Formula & System & Method & Remark & Energy relative to the polar Pca21 film [meV per formula unit] \\
\hline
Sr-doped antipolar orthorhombic Pbca HfO₂ with 6.25% Sr on the cation sites and 3.12% charge-compensating O vacancies on the O sites & film constrained in plane to the (001) net of the polar phase, biaxially strained by -2%, own lowest-energy orientation, alloy modeled by one Hf₃₀Sr₂O₆₂ SQS & r²SCAN+rVV10 & not checked against measurements & -58.2 \\
P21/c monoclinic phase of ZrO₂ with N dopants at 3.12% of anion sites and charge-neutralizing O vacancies at 1.56% of sites & Zr₃₂O₆₁N₂ supercell in its lowest-energy orientation, clamped to the +2% biaxially strained (111) plane of the polar phase & GGA-PBEsol & not checked against measurements & -19.4 \\
ZrO₂ (Pca2₁) doped with Ce at 12.5% of the cation sublattice & film constrained in plane to the (001) net of the polar phase, biaxially strained by 0%, own lowest-energy orientation, alloy modeled by one Zr₂₈Ce₄O₆₄ SQS & GGA-PBEsol & not checked against measurements & 0.0 \\
La-doped antipolar orthorhombic Pbca ZrO₂ with 6.25% La on the cation sites and 1.56% charge-compensating O vacancies on the O sites & film constrained in plane to the (001) net of the polar phase, biaxially strained by -1%, own lowest-energy orientation, alloy modeled by one Zr₃₀La₂O₆₃ SQS & GGA-PBEsol & not checked against measurements & -8.8 \\
polar Pca2₁ ZrO₂ with cation-site fractions of 6.25% La and 6.25% Nb & film constrained in plane to the (001) net of the polar phase, biaxially strained by -2%, own lowest-energy orientation, alloy modeled by one Zr₂₈La₂Nb₂O₆₄ SQS & GGA-PBEsol & not checked against measurements & -20.7 \\
tin-doped tetragonal-phase Hf₀.₅Zr₀.₅O₂ (P42/nmc), doping level 6.25% of cation sites & film constrained in plane to the (111) net of the polar phase, biaxially strained by -2%, own lowest-energy orientation, alloy modeled by one Hf₁₅Zr₁₅Sn₂O₆₄ SQS & r²SCAN+rVV10 & this method missed its lab check; the tetragonal cell is distorted, and is tetragonal only on average & 21.7 \\
strontium-doped Hf₀.₅Zr₀.₅O₂, monoclinic P21/c polymorph, 6.25% cation-site substitution, 3.12% of O sites vacant as compensation & film constrained in plane to the (001) net of the polar phase, biaxially strained by +2%, own lowest-energy orientation, alloy modeled by one Hf₁₅Zr₁₅Sr₂O₆₂ SQS & r²SCAN+rVV10 & not checked against measurements & -37.3 \\
vacancy-compensated La-doped Pca2₁ HfO₂, La on 12.5% of cation sites and vacancies on 3.12% of O sites & film constrained in plane to the (001) net of the polar phase, biaxially strained by 0%, own lowest-energy orientation, alloy modeled by one Hf₂₈La₄O₆₂ SQS & r²SCAN & not checked against measurements & 0.0 \\
polar orthorhombic (Pca21) Hf0.5Zr0.5O2 with Be on 3.12% of the cation sites and compensating vacancies on 1.56% of the O sites & clamped to the polar phase's (111) plane at +2% biaxial strain, in its own lowest orientation, one quasi-random Zr16Hf15BeO63 cell & GGA-PBEsol & not checked against measurements & 0.0 \\
polar orthorhombic (Pca21) ZrO2 with Ba on 6.25% of the cation sites and compensating vacancies on 3.12% of the O sites & clamped to the polar phase's (001) plane at +2% biaxial strain, in its own lowest orientation, one quasi-random Zr30Ba2O62 cell & r²SCAN+rVV10 & not checked against measurements & -18.1 \\
vacancy-compensated Ga-doped Pca2₁ ZrO₂, Ga on 6.25% of cation sites and vacancies on 1.56% of O sites & film constrained in plane to the (111) net of the polar phase, biaxially strained by 0%, own lowest-energy orientation, alloy modeled by one Zr₃₀Ga₂O₆₃ SQS & r²SCAN & not checked against measurements & 0.0 \\
tetragonal P42/nmc phase of ZrO₂ with 3.12% of the O sublattice left vacant without charge compensation & Zr₃₂O₆₂ supercell in its lowest-energy orientation, clamped to the -2% biaxially strained (111) plane of the polar phase & HSE06 on r²SCAN+rVV10 geometries & the same calculation in r2SCAN+rVV10 missed its lab check & 2.5 \\
monoclinic (P21/c) ZrO2 with Sn on 6.25% of the cation sites & clamped to the polar phase's (111) plane at -2% biaxial strain, in its own lowest orientation, one quasi-random Zr30Sn2O64 cell & GGA-PBEsol & not checked against measurements; the monoclinic phase is strongly distorted & -9.2 \\
tetragonal (P42/nmc) phase of ZrO₂ doped with Lu on 6.25% of cation sites, with 1.56% of the O sites vacant for charge compensation & film constrained in plane to the (001) net of the polar phase, biaxially strained by 0%, own lowest-energy orientation, alloy modeled by one Zr₃₀Lu₂O₆₃ SQS & GGA-PBEsol & the same calculation in r2SCAN+rVV10 missed its lab check & 14.2 \\
antipolar Pbca phase of Hf₀.₅Zr₀.₅O₂ & film constrained in plane to the (011) net of the polar phase, biaxially strained by +3%, own lowest-energy orientation, alloy modeled by one Hf₁₆Zr₁₆O₆₄ SQS & r²SCAN+rVV10 & not checked against measurements & 5.0 \\
noncentrosymmetric orthorhombic Pca2₁ polymorph of ZrO₂ & polar-phase (011) in-plane lattice, ε_∥ = -1%, this phase in its lowest-energy epitaxial orientation & r²SCAN+rVV10 & not checked against measurements & 0.0 \\
magnesium-doped Hf₀.₅Zr₀.₅O₂, monoclinic P21/c polymorph, 6.25% cation-site substitution, 3.12% of O sites vacant as compensation & film constrained in plane to the (001) net of the polar phase, biaxially strained by +2%, own lowest-energy orientation, alloy modeled by one Hf₁₅Zr₁₅Mg₂O₆₂ SQS & LDA & not checked against measurements & -76.0 \\
barium-doped Hf₀.₅Zr₀.₅O₂, monoclinic P21/c polymorph, 6.25% cation-site substitution, 3.12% of O sites vacant as compensation & film constrained in plane to the (111) net of the polar phase, biaxially strained by -2%, own lowest-energy orientation, alloy modeled by one Hf₁₅Zr₁₅Ba₂O₆₂ SQS & HSE06 on r²SCAN+rVV10 geometries & not checked against measurements & 12.2 \\
tetragonal (P42/nmc) phase of Hf₀.₅Zr₀.₅O₂ doped with Zn on 3.12% of cation sites, with 1.56% of the O sites vacant for charge compensation & film constrained in plane to the (001) net of the polar phase, biaxially strained by -2%, own lowest-energy orientation, alloy modeled by one Zr₁₆Hf₁₅ZnO₆₃ SQS & r²SCAN & the same calculation in r2SCAN+rVV10 missed its lab check; the tetragonal cell has distorted in this method & 24.4 \\
tetragonal (P42/nmc) phase of Hf₀.₅Zr₀.₅O₂ doped with Y on 12.5% of cation sites, with 3.12% of the O sites vacant for charge compensation & film constrained in plane to the (111) net of the polar phase, biaxially strained by 0%, own lowest-energy orientation, alloy modeled by one Hf₁₄Zr₁₄Y₄O₆₂ SQS & r²SCAN+rVV10 & this method missed its lab check; the tetragonal cell is distorted, and is tetragonal only on average & -21.2 \\